P4mm PbTiO3(001) ferroelectric capacitor with RuO2-terminated SrRuO3(001) top and bottom electrodes in short circuit, 17 cation planes thick, ending in PbO, cubic perovskite SrRuO3 strained to fit the film, abrupt single-domain model, with Ba in place of all the outermost cations at its top interface, polarized away from the top interface by PBEsol on r²SCAN+rVV10 geometries (remark: not checked against measurements; sensitive to spin; a band edge is near the Fermi level in r2SCAN+rVV10, so carriers may spill into the film) -> E_⊥ in the film (normal to the film plane, negative if opposing P) -4.0 MV/cm
shorted MFM stack of CoAl(110)/o-ZrO2(001) (Pca21)/CoAl(110), 8 cation monolayers, single-domain state, abrupt contacts to CsCl-type CoAl strained onto the film, P defined relative to centrosymmetric cubic fluorite by RPBE on r²SCAN+rVV10 geometries (remark: not checked against measurements; the electrode is strained by up to 6.5%; sensitive to spin) -> E_⊥ in the film (normal to the film plane, negative if opposing P) 4.1 MV/cm
P4mm BaTiO3(001) ferroelectric capacitor with SrO-terminated SrRuO3(001) top and bottom electrodes in short circuit, single-domain TiO2-terminated slab at -3% biaxial misfit strain, 17 cation layers thick, cubic perovskite SrRuO3 constrained to the slab's in-plane lattice, abrupt contacts by LDA on r²SCAN+rVV10 geometries (remark: not checked against measurements; sensitive to spin; carriers spilled into the film in r2SCAN+rVV10, so barriers and fields reflect a pinned band edge, not the interface) -> E_⊥ in the film (normal to the film plane, negative if opposing P) -3.8 MV/cm
a shorted capacitor of tetragonal (P4mm) KNbO3 (001) between Pd(001) electrodes, 17 cation planes thick, ending in NbO2, fcc Pd strained to fit the film, abrupt single-domain model by PBEsol on r²SCAN+rVV10 geometries (remark: not checked against measurements; sensitive to the k-mesh; carriers spilled into the film in r2SCAN+rVV10, so barriers and fields reflect a pinned band edge, not the interface) -> E_⊥ in the film (normal to the film plane, negative if opposing P) -1.1 MV/cm
(0001)-oriented wurtzite Al0.67Sc0.33N between shorted (001)-oriented vanadium electrodes, 8 cation planes thick, ordered alloy with zigzag chains of the rarer cation, bcc V strained to fit the film, single domain by LDA on r²SCAN+rVV10 geometries (remark: not checked against measurements; the electrode is strained by up to 5.4%; an interface reacted; a band edge is near the Fermi level in r2SCAN+rVV10, so carriers may spill into the film) -> E_⊥ in the film (normal to the film plane, negative if opposing P) -4.2 MV/cm
Ti(0001)/w-Al0.67Sc0.33N(0001)/Ti(0001) junction in short circuit, t = 8 cation layers, cation-ordered alloy (minority species in zigzag chains), Ti (hcp) strained to lattice-match the film, monodomain state by r²SCAN+rVV10 (remark: not checked against measurements; an electrode reconstructed; an interface reacted) -> E_⊥ in the film (normal to the film plane, negative if opposing P) 1.6 MV/cm
a shorted capacitor of tetragonal (P4mm) PbTiO3 (001) between Pt(001) electrodes, 17 cation planes thick, ending in TiO2, fcc Pt strained to fit the film, abrupt single-domain model by PBEsol on r²SCAN+rVV10 geometries (remark: not checked against measurements; a band edge may be pinned at the Fermi level) -> E_⊥ in the film (normal to the film plane, negative if opposing P) -1.4 MV/cm
Ru(0001)/w-GaN(0001)/Ru(0001) junction in short circuit, 8 cation planes thick, hcp Ru strained to fit the film, abrupt single-domain model by PBEsol on r²SCAN+rVV10 geometries (remark: not checked against measurements) -> E_⊥ in the film (normal to the film plane, negative if opposing P) 2.9 MV/cm
short-circuited Ru(0001)/Pca2_1-Hf0.5Zr0.5O2(111)/Ru(0001) heterostructure, 6 cation planes thick, ordered alloy, hcp Ru strained to fit the film, abrupt single-domain model, polarization counted from cubic fluorite, with Y in place of all the outermost cations and 1/2 O removed for each outermost cation at its top interface, polarized away from the top interface by PBEsol on r²SCAN+rVV10 geometries (remark: not checked against measurements) -> E_⊥ in the film (normal to the film plane, negative if opposing P) -3.5 MV/cm
short-circuited Ag(111)/Pca2_1-Hf0.5Zr0.5O2(001)/Ag(111) heterostructure, 8 cation layers thick, ordered alloy, fcc Ag strained to match the film, abrupt interfaces, single domain, polarization relative to cubic fluorite by r²SCAN+rVV10 (remark: not checked against measurements) -> E_⊥ in the film (normal to the film plane, negative if opposing P) 1.3 MV/cm
ferroelectric Pca2_1 Hf0.5Zr0.5O2(001) film sandwiched between Ta-terminated TaC(111) electrodes under short-circuit conditions, abrupt monodomain MFM stack, ordered alloy of 8 cation layers, rs-TaC strained to the ferroelectric's lattice, P with respect to cubic fluorite by LDA on r²SCAN+rVV10 geometries (remark: not checked against measurements) -> E_⊥ in the film (normal to the film plane, negative if opposing P) 3.0 MV/cm
a shorted capacitor of polar (Pca21) ZrO2 (111) between Ni(111) electrodes, 6 cation planes thick, fcc Ni strained to fit the film, abrupt single-domain model, polarization counted from cubic fluorite by RPBE on r²SCAN+rVV10 geometries (remark: not checked against measurements) -> E_⊥ in the film (normal to the film plane, negative if opposing P) 0.5 MV/cm
short-circuited Mo(110)/Pca2_1-Hf0.5Zr0.5O2(001)/Mo(110) heterostructure, 8 cation planes thick, ordered alloy, bcc Mo strained to fit the film, abrupt single-domain model, polarization counted from cubic fluorite, with 1/2 O removed and 1/2 N added for each outermost cation at its top interface, polarized away from the top interface by RPBE on r²SCAN+rVV10 geometries (remark: not checked against measurements) -> E_⊥ in the film (normal to the film plane, negative if opposing P) -0.4 MV/cm
short-circuited Pd(111)/Pca2_1-ZrO2(001)/Pd(111) heterostructure, 8 cation layers thick, fcc Pd strained to match the film, abrupt interfaces, single domain, polarization referenced to cubic fluorite by r²SCAN+rVV10 (remark: not checked against measurements; the electrode is strained by up to 5.9%) -> E_⊥ in the film (normal to the film plane, negative if opposing P) 1.9 MV/cm
short-circuited W(110)/Pca2_1-Hf0.5Zr0.5O2(001)/W(110) heterostructure, thickness 8 cation layers, ordered alloy, bcc-W strained to the film's in-plane lattice, single domain, abrupt interfaces, cubic fluorite as the polarization reference, top interface enriched by 1/6 O per outermost cation, polarization pointing up by TASK on r²SCAN+rVV10 geometries (remark: not checked against measurements) -> E_⊥ in the film (normal to the film plane, negative if opposing P) 1.7 MV/cm
polar tetragonal (P4mm) PbZr0.5Ti0.5O3(001) slab between the (001) faces of two short-circuited aluminum electrodes, 17 cation planes thick, ending in PbO, ordered alloy, fcc Al strained to fit the film, abrupt single-domain model by PBEsol on r²SCAN+rVV10 geometries (remark: not checked against measurements; an electrode reconstructed) -> E_⊥ in the film (normal to the film plane, negative if opposing P) -1.9 MV/cm
a shorted capacitor of polar (Pca21) Hf0.5Zr0.5O2 (001) between Rh(110) electrodes, 8 cation planes thick, ordered alloy, fcc Rh strained to fit the film, abrupt single-domain model, polarization counted from cubic fluorite by TASK on r²SCAN+rVV10 geometries (remark: not checked against measurements) -> E_⊥ in the film (normal to the film plane, negative if opposing P) 0.8 MV/cm
a shorted capacitor of wurtzite Al0.67Sc0.33N (0001) between N-ended WN(0001) electrodes, 8 cation planes thick, ordered alloy with zigzag chains of the rarer cation, NiAs-type WN strained to fit the film, abrupt single-domain model by r²SCAN+rVV10 (remark: not checked against measurements; an electrode reconstructed; a band edge is near the Fermi level in r2SCAN+rVV10, so carriers may spill into the film) -> E_⊥ in the film (normal to the film plane, negative if opposing P) 2.2 MV/cm
(0001)-oriented wurtzite Al0.67Sc0.33N between shorted (111)-oriented platinum electrodes, 8 cation planes thick, ordered alloy with zigzag chains of the rarer cation, fcc Pt strained to fit the film, abrupt single-domain model, with 2/3 N added for each outermost cation at its top interface, polarized toward the top interface by r²SCAN+rVV10 (remark: not checked against measurements) -> E_⊥ in the film (normal to the film plane, negative if opposing P) 2.4 MV/cm
Ir(111)/Pca2_1-Hf0.5Zr0.5O2(111)/Ir(111) junction in short circuit, 8 cation layers thick, ordered alloy, fcc Ir strained to match the film, abrupt interfaces, single domain, polarization relative to cubic fluorite by RPBE on r²SCAN+rVV10 geometries (remark: not checked against measurements) -> E_⊥ in the film (normal to the film plane, negative if opposing P) 0.6 MV/cm
shorted GaN thin-film capacitor (wurtzite structure, (0001) orientation) with TiB2(0001) electrodes terminated by boron, 8 cation planes in the film, lattice mismatch taken up by straining the AlB2-type TiB2, sharp-interface monodomain model by r²SCAN+rVV10 (remark: not checked against measurements; the electrode is strained by up to 5.2%; carriers spilled into the film in r2SCAN+rVV10, so barriers and fields reflect a pinned band edge, not the interface) -> E_⊥ in the film (normal to the film plane, negative if opposing P) 7.9 MV/cm
short-circuited Pd(111)/Pca2_1-HfO2(001)/Pd(111) heterostructure, 8 cation layers thick, fcc Pd strained to match the film, abrupt interfaces, single domain, polarization referenced to cubic fluorite by RPBE on r²SCAN+rVV10 geometries (remark: not checked against measurements; the electrode is strained by up to 5.3%; an electrode reconstructed) -> E_⊥ in the film (normal to the film plane, negative if opposing P) 2.2 MV/cm
a shorted capacitor of tetragonal (P4mm) KNbO3 (001) between Rh-ended RhAl(001) electrodes, 17 cation planes thick, ending in KO, CsCl-type RhAl strained to fit the film, abrupt single-domain model by PBEsol on r²SCAN+rVV10 geometries (remark: not checked against measurements; the electrode is strained by up to 5.6%; carriers spilled into the film in r2SCAN+rVV10, so barriers and fields reflect a pinned band edge, not the interface) -> E_⊥ in the film (normal to the film plane, negative if opposing P) -2.5 MV/cm
shorted ferroelectric capacitor of (001)-oriented HfO2 (space group Pca2_1) with NiO2-terminated LaNiO3(001) electrodes, 8 cation planes thick, cubic perovskite LaNiO3 strained to fit the film, abrupt single-domain model, polarization counted from cubic fluorite by RPBE on r²SCAN+rVV10 geometries (remark: not checked against measurements; the electrode is strained by up to 6.6%; an electrode reconstructed; a band edge is near the Fermi level in r2SCAN+rVV10, so carriers may spill into the film) -> E_⊥ in the film (normal to the film plane, negative if opposing P) -1.4 MV/cm
(0001)-oriented wurtzite AlN between shorted (110)-oriented molybdenum electrodes, monodomain ferroelectric 8 cation layers thick, bcc Mo strained to be commensurate with it, sharp interfaces by r²SCAN+rVV10 (remark: not checked against measurements) -> E_⊥ in the film (normal to the film plane, negative if opposing P) 3.6 MV/cm
a shorted capacitor of tetragonal (P4mm) BaTiO3 (001) between Rh(001) electrodes, 16 cation planes thick, ending in TiO2 below and BaO above, fcc Rh strained to fit the film, abrupt single-domain model, polarized toward the top interface, reached by spontaneous reversal from the opposite polarity by RPBE on r²SCAN+rVV10 geometries (remark: not checked against measurements) -> E_⊥ in the film (normal to the film plane, negative if opposing P) 0.9 MV/cm
short-circuited CoSi2(001)/AlN(0001)/CoSi2(001) capacitor with a wurtzite film and Si-terminated electrodes, single-domain ferroelectric 8 cation planes thick, misfit taken up by straining fluorite-type CoSi2, abrupt interfaces by r²SCAN+rVV10 (remark: not checked against measurements; an electrode reconstructed) -> E_⊥ in the film (normal to the film plane, negative if opposing P) 6.7 MV/cm
shorted capacitor of wurtzite Al0.67Sc0.33N (0001) on Ti-ended TiN(111) and under Al(111), 8 cation planes thick, ordered alloy with zigzag chains of the rarer cation, rock-salt TiN and fcc Al strained to fit the film, abrupt single-domain model, polarized toward the top interface by r²SCAN+rVV10 (remark: not checked against measurements; the bottom electrode is strained by up to 5.6%) -> E_⊥ in the film (normal to the film plane, negative if opposing P) 2.8 MV/cm
a shorted capacitor of polar (Pca21) HfO2 (001) between W(110) electrodes, 6 cation planes thick, bcc W strained to fit the film, abrupt single-domain model, polarization counted from cubic fluorite by LDA on r²SCAN+rVV10 geometries (remark: not checked against measurements; the film is so thin that its interfaces distort its middle) -> E_⊥ in the film (normal to the film plane, negative if opposing P) 1.9 MV/cm
shorted Al0.67Sc0.33N thin-film capacitor (wurtzite structure, (0001) orientation) with ZrB2(0001) electrodes terminated by boron, monodomain layer 8 cation planes thick, lower-fraction cation ordered into zigzag chains, abrupt junctions, ZrB2 (AlB2 prototype) strained to be commensurate with the layer by r²SCAN+rVV10 (remark: not checked against measurements) -> E_⊥ in the film (normal to the film plane, negative if opposing P) 6.3 MV/cm
ferroelectric Pca2_1 Hf0.5Zr0.5O2(001) film sandwiched between Ti-terminated TiN(111) electrodes under short-circuit conditions, abrupt monodomain MFM stack, ordered alloy of 6 cation layers, rs-TiN strained to the ferroelectric's lattice, P with respect to cubic fluorite by TASK on r²SCAN+rVV10 geometries (remark: not checked against measurements; the film is so thin that its interfaces distort its middle; the film became distorted at an interface) -> E_⊥ in the film (normal to the film plane, negative if opposing P) -3.4 MV/cm
(0001)-oriented wurtzite AlN between shorted (111)-oriented platinum electrodes, monodomain ferroelectric 6 cation layers thick, fcc Pt constrained to its in-plane lattice, abrupt interfaces by PBEsol on r²SCAN+rVV10 geometries (remark: not checked against measurements; the film is so thin that its interfaces distort its middle; an electrode reconstructed) -> E_⊥ in the film (normal to the film plane, negative if opposing P) 0.1 MV/cm